Simulation summary

Task: estimate the r2SCAN+rVV10 result for the band of the O-H stretch of weakly hydrogen-bonded OH bonded to Si (the higher in wavenumber of 2 such; 2 modes per cell) at the reacting site before the step Sn-O-H* + HfCl4 → Sn-O-HfCl3* + HCl (earlier: SnCl4 binds at O-H and loses Cl as HCl, then H2O replaces the grafted group's Cl with OH, releasing HCl (three times)) on hydroxylated α-cristobalite SiO2(101) (single silanols, 4.9 OH/nm²) (1.6 nm² supercell) (remark: such values missed their lab check in r2SCAN+rVV10; rough for a hydrogen-bonded group).
Answer: anharmonic wavenumber ν̃_anh (Morse approximation) 3572 cm^-1

Q: What does r2SCAN+rVV10 give for the band of the N-H stretch of hydrogen-bonded NH2 bonded to Hf and Si (the higher in wavenumber of 2 such; one mode per cell) at the reacting site after the step N-HfCl3* + NH3 → N-HfCl2(NH2)* + HCl (earlier: HfCl4 binds at N-H and loses Cl as HCl) on (0001) surface of β-Si3N4 bearing 6.0 NH2 and 6.0 NH per square nanometer (1.5 nm² supercell) (remark: such values missed their lab check in r2SCAN+rVV10; the product may have lower forms; rough for a hydrogen-bonded group)?
A: The anharmonic wavenumber ν̃_anh (Morse approximation) is 3194 cm^-1.